DFT results

Q: What does r²SCAN ΔSCF on r²SCAN+rVV10 geometries give for an O atom (bonded to C, and to Al of the surface) of intact adsorbed benzaldehyde on OH-terminated amorphous Al2O3 (7.2 OH nm⁻²) (coverage 0.90 per nm²) (remark: its lab check passed, but had no case like this; one small patch, and a learned potential made the glass; the surface is metastable, as it has a lower form)?
A: The O 1s XPS shift due to initial-state effects, measured from the substrate's own peak is 2.05 eV.

Q: What does r²SCAN ΔSCF on r²SCAN+rVV10 geometries give for an O atom (in C2H6AlO3; bonded to H and O; donating an H bond to O) of the adsorbed product of the step O-AlMe2* + O3 → O-AlMe(CH2-OOOH)* (earlier: AlMe3 monomer binds at O-H and loses Me as CH4) on silanol-terminated SiO2 (α-cristobalite, (101) face) with 4.9 single ≡Si–OH sites per nm² (coverage 0.61 per nm²) (remark: its lab check passed, but had no case like this; the product may have lower forms)?
A: The O 1s XPS shift due to initial-state effects, measured from the substrate's own peak is 1.28 eV.